Calculated properties

## amorphous InGaZnO$_{4}$ with a low mass density of 4.75 g cm⁻³, O atom (of a hydroxyl; neighbours Ga at 1.96 Å (which has 4 O), In at 2.20 Å (6 O), In at 2.49 Å (6 O); H at 0.982 Å; 0.98 Å from the defect) at interstitial H (charge +1; as a hydroxyl; nearest metals Zn at 2.4 Å, Ga at 2.5 Å, Ga at 2.6 Å, In at 2.8 Å and In at 3.0 Å), 1 eV broadening, energy scale calibrated to ZnO's measured peak
LAK with a full core hole on r²SCAN geometries results
remark: not checked against measurements; a learned potential made the glass; includes a lasting rearrangement of the glass
oxygen K-shell absorption cross-section σ at the spectrum's only peak: 1.56 Mb

## amorphous indium-gallium oxide (2:1 In:Ga), O atom (neighbours Ga at 2.00 Å (which has 5 O), In at 2.09 Å (5 O), In at 2.16 Å (6 O), In at 2.44 Å (7 O)), defect-free, quenched sample 2, 1 eV broadening, energy scale calibrated to ZnO's measured peak
LAK with a full core hole on r²SCAN geometries results
remark: not checked against measurements; a learned potential made the glass
X-ray absorption cross-section σ at O K-edge peak 1 of 3: 0.97 Mb
X-ray absorption cross-section σ at the 2nd of 3 O K-edge peaks: 0.76 Mb
oxygen K-edge X-ray absorption cross section at peak 3 of 3: 0.37 Mb

## amorphous indium gallium zinc oxide with an atomic ratio of In:Ga:Zn = 5:1:6, O atom (of a hydroxyl; neighbours Zn at 2.01 Å (which has 4 O), Zn at 2.08 Å (4 O), Zn at 2.14 Å (5 O); H at 0.974 Å; 0.97 Å from the defect) at interstitial H (charge +1; as a hydroxyl; nearest metals Zn at 2.5 Å, Zn at 2.5 Å, Zn at 2.5 Å, Zn at 2.6 Å and Zn at 2.8 Å), 1 eV broadening, energy scale calibrated to ZnO's measured peak
r²SCAN with a full core hole results
remark: not checked against measurements; a learned potential made the glass; includes a lasting rearrangement of the glass
oxygen K-shell absorption cross-section σ at the spectrum's only peak: 1.71 Mb

## amorphous In-Ga-Zn oxide (In:Ga:Zn = 1:4:1), O atom (neighbours Ga at 1.89 Å (which has 5 O), Ga at 1.94 Å (6 O), In at 2.10 Å (6 O)), defect-free, quenched sample 4, 1 eV broadening, energy scale calibrated to ZnO's measured peak
r²SCAN with a full core hole results
remark: not checked against measurements; a learned potential made the glass
X-ray absorption cross-section σ at O K-edge peak 1 of 3: 0.95 Mb
X-ray absorption cross-section σ at the 2nd of 3 O K-edge peaks: 0.91 Mb
oxygen K-edge X-ray absorption cross section at peak 3 of 3: 0.70 Mb

## amorphous In-Ga-Zn oxide (In:Ga:Zn = 1:1:2), O atom (neighbours Ga at 1.79 Å (which has 4 O), Ga at 1.80 Å (4 O)), defect-free, quenched sample 7, 1 eV broadening, energy scale calibrated to ZnO's measured peak
r²SCAN with half a core hole results
remark: not checked against measurements; a learned potential made the glass
X-ray absorption cross-section σ at O K-edge peak 1 of 2: 1.11 Mb
X-ray absorption cross-section σ at the 2nd of 2 O K-edge peaks: 0.77 Mb

## amorphous indium-zinc oxide (1:5 In:Zn), O atom (neighbours Zn at 2.00 Å (which has 5 O), Zn at 2.02 Å (5 O), Zn at 2.06 Å (4 O), Zn at 2.17 Å (5 O), In at 2.17 Å (6 O)), defect-free, quenched sample 3, 1 eV broadening, energy scale calibrated to ZnO's measured peak
r²SCAN with half a core hole results
remark: not checked against measurements; a learned potential made the glass
X-ray absorption cross-section σ at O K-edge peak 1 of 2: 0.79 Mb
X-ray absorption cross-section σ at the 2nd of 2 O K-edge peaks: 1.15 Mb

## amorphous indium gallium zinc oxide with an atomic ratio of In:Ga:Zn = 1:3:2, O atom (neighbours Ga at 1.81 Å (which has 4 O), Ga at 1.86 Å (4 O), Zn at 1.97 Å (4 O)), defect-free, quenched sample 6, 1 eV broadening, energy scale calibrated to ZnO's measured peak
LAK with a full core hole on r²SCAN geometries results
remark: not checked against measurements; a learned potential made the glass
X-ray absorption cross-section σ at O K-edge peak 1 of 2: 1.02 Mb
X-ray absorption cross-section σ at the 2nd of 2 O K-edge peaks: 1.01 Mb

## amorphous indium gallium zinc oxide with an atomic ratio of In:Ga:Zn = 2:1:3, O atom (neighbours Ga at 1.84 Å (which has 4 O), In at 2.01 Å (4 O), In at 2.31 Å (6 O)), defect-free, quenched sample 6, 1 eV broadening, energy scale calibrated to ZnO's measured peak
r²SCAN with a full core hole results
remark: not checked against measurements; a learned potential made the glass
X-ray absorption cross-section σ at O K-edge peak 1 of 2: 0.92 Mb
X-ray absorption cross-section σ at the 2nd of 2 O K-edge peaks: 0.52 Mb